thiophene adsorbed on Mo(110), with half a layer of O in threefold hollows (2×1), intact molecule, surface coverage 0.89 nm^-2 / rev-vdW-DF2 / min. d(S–Mo), adsorbate S to surface Mo: 2.74 Å
EtSH adsorbed on bare β-Mo2N(001), intact molecule, surface coverage 0.69 nm^-2 / vdW-DF2 (remark: the surface is metastable, as it has a lower form; at best metastable, as a reacted form is lower in r2SCAN+rVV10) / min. d(S–Mo), adsorbate S to surface Mo: 2.65 Å